Calculated properties

monoclinic PtGeS2Se [C2/m], P dopant on a S site (2-fold site), 8.33% P by DFT (r2SCAN) -> net spin moment of the cell 1 μB, largest spin moment on one atom 0.449 μB
orthorhombic MgCdZnSe3 [Imm2], neutral Cd-site vacancy, 30-atom cell by DFT (r2SCAN) -> net spin moment of the cell 2 μB, largest spin moment on one atom 0.221 μB
orthorhombic Ca2SiS4 (calcium thiosilicate) [Fddd], Y dopant on a Ca site, 1 in 8 by r2SCAN+D3(BJ)-ATM (remark: doubtful: the moment doesn't fit the electron count, so bands are partly filled on this k-mesh) -> net spin moment of the cell 0.704 μB, largest spin moment on one atom 0.139 μB
K2NiF4-type Rb2NiF4, neutral Ni-site vacancy, 28-atom cell by AM05 -> net spin moment of the cell 0.000 μB, largest spin moment on one atom 1.093 μB
triclinic AgNiSO4F [P-1], neutral Ni-site vacancy (site 1 of 2), 32-atom cell by LAK -> net spin moment of the cell 4 μB, largest spin moment on one atom 1.809 μB
Ca2LaFeO6 [R-3], neutral La-on-Ca antisite, 40-atom cell by DFT (PBEsol) (remark: not the ground state) -> net spin moment of the cell 11 μB, largest spin moment on one atom 2.182 μB
BaTl2Cr2O8 [R-3m], neutral Ba interstitial, 26-atom cell by MGGAC -> net spin moment of the cell 1.999 μB, largest spin moment on one atom 0.963 μB
monoclinic TiCl3 (titanous chloride) [C2/c], neutral Cl-site vacancy (site 1 of 3), 32-atom cell by r2SCAN+D3(BJ) -> net spin moment of the cell 9 μB, largest spin moment on one atom 1.177 μB
tetragonal BiSeO [I4/mmm], P dopant on a Se site, 1 in 10 by MS0 -> net spin moment of the cell 1 μB, largest spin moment on one atom 0.158 μB
trigonal CaZrTeO6 [P312], N dopant on an O site, 1 in 18 by DFT (PBEsol) -> net spin moment of the cell 1 μB, largest spin moment on one atom 0.669 μB
trigonal Co2In3 [P-3m1], neutral In-site vacancy (11-fold site), 30-atom cell by hybrid DFT (HSE06) (remark: doubtful) -> net spin moment of the cell 19.19 μB
cubic Ni2GeO4 (nickel orthogermanate) [Fd-3m], Br dopant on an O site, 1 in 16 by r2SCAN+rVV10 -> net spin moment of the cell 15 μB, largest spin moment on one atom 1.667 μB
alpha-CuP2O4H4, Si dopant on a P site, 25% Si by PBEsol+U+SOC -> net spin moment of the cell 0.998 μB, largest spin moment on one atom 0.697 μB, largest orbital moment on one atom, in size 0.116 μB
cubic Rb2NbCl6 [Fm-3m], vanadium dopant on a Nb site, 1 in 4 by r2SCAN+D3(BJ) -> net spin moment of the cell 4 μB
CaMnC2O6 [R-3], Bi substituting for Ca, 1 in 4 by WC -> net spin moment of the cell 21 μB, largest spin moment on one atom 4.546 μB
ilmenite NiTiO3 [R-3], Y substituting for Ti, 1 in 8 by rMS-RPBEl (remark: not the ground state) -> net spin moment of the cell 15 μB, largest spin moment on one atom 1.611 μB
cubic Ra2YOsO6 [Fm-3m], N dopant on an O site, 1 in 18 by BEEF-vdW (remark: not the ground state; doubtful) -> net spin moment of the cell 0.297 μB, largest spin moment on one atom 0.366 μB
orthorhombic Nb2Ir2GaBi [Fdd2], Fe dopant on an Ir site, 1 in 8 by DFT (PBEsol) (remark: doubtful) -> net spin moment of the cell 0.497 μB, largest spin moment on one atom 0.343 μB
orthorhombic Sr2SnO4 (distrontium stannate) [Cmce], Na dopant on a Sr site, 1 in 8 by DFT (PBEsol) -> net spin moment of the cell 1 μB, largest spin moment on one atom 0.172 μB
orthorhombic Ca2LaTaN4 [Pmn2_1], Si dopant on a N site (site 3 of 3), 1 in 16 by DFT (r2SCAN) -> net spin moment of the cell 1 μB, largest spin moment on one atom 0.288 μB
epsilon-InSe [P-6m2], Ag substituting for Se (site 1 of 2), 1 in 16 by TASK (remark: doubtful) -> net spin moment of the cell 1 μB
MgCr2Te4 [Fd-3m], neutral Cu interstitial, 28-atom cell by DFT (r2SCAN) -> net spin moment of the cell 25 μB, largest spin moment on one atom 3.414 μB
monoclinic HfPt3S8 [C2/m], Bi dopant on a Pt site (site 2 of 2), 1 in 9 by HLE16 -> net spin moment of the cell 1 μB, largest spin moment on one atom 0.152 μB
monoclinic Ca4LaB3O10 [Cm], Cl dopant on an O site (site 2 of 6), 1 in 20 by DFT (r2SCAN) -> net spin moment of the cell 1 μB, largest spin moment on one atom 0.118 μB
triclinic V2OF4 [P-1], Sn dopant on a vanadium site, 1 in 8 by WC -> net spin moment of the cell 13 μB, largest spin moment on one atom 2.051 μB
wurtz-stannite AgCd2GaS4, Pb dopant on a Ga site, 1 in 4 by MVS -> net spin moment of the cell 1.006 μB, largest spin moment on one atom 0.181 μB
rhombohedral Al6C3N2 [R-3m], Fe dopant on an Al site (next to 3 C), 1 in 24 by DFT (r2SCAN) (remark: doubtful: the moment doesn't fit the electron count, so bands are partly filled on this k-mesh) -> net spin moment of the cell 4.333 μB, largest spin moment on one atom 3.150 μB
triclinic KMnCl3 (potassium manganese trichloride) [P-1], Fe dopant on a Mn site, 1 in 6 by r2SCAN+rVV10 -> net spin moment of the cell 1 μB, largest spin moment on one atom 4.391 μB
rhombohedral ordered AlAs0.4Sb0.6 [R3m], neutral Al-site vacancy (site 1 of 5), 40-atom cell by DFT (r2SCAN) (remark: doubtful: the moment doesn't fit the electron count, so bands are partly filled on this k-mesh) -> net spin moment of the cell 1.219 μB, largest spin moment on one atom 0.297 μB
pyrite-type SiN2, Ru dopant on a Si site, 12.5% Ru by DFT (r2SCAN) -> net spin moment of the cell 2 μB
NaC4N3 [P-1], B substituting for C (site 2 of 4), 6.25% B by r2SCAN+D4 -> net spin moment of the cell 1 μB, largest spin moment on one atom 0.233 μB
zinc-blende MgSe [F-43m], Cr substituting for Mg, 6.25% Cr by mBJ -> net spin moment of the cell 4 μB, largest spin moment on one atom 3.664 μB